Calculated properties

Compound, Symmetry, Case, Functional, Result
Bi2S3 (bismuth trisulfide), Pccn, (001)-plane biaxial strain: +2.4%, DFT-r2SCAN, longest center-to-vertex distance in the Bi coordination polyhedron 3.716 angstrom; ε_⊥ (normal to the (001) plane) -0.131 %
Au6Sn2Bi3Sb, Amm2, +1.6% uniaxial strain along [001], DFT-r2SCAN, longest center-to-vertex distance in the Bi coordination polyhedron 3.295 angstrom; average transverse strain -0.298 %
Ba5Bi4, Cmce, pressurized to 0.5 GPa, DFT-r2SCAN, longest center-to-vertex distance in the Bi coordination polyhedron 3.598 angstrom; relative volume variation -1.745 %
Sr2CaBi2, Cmc21, -, DFT-PBEsol, longest center-to-vertex distance in the Bi coordination polyhedron 3.884 angstrom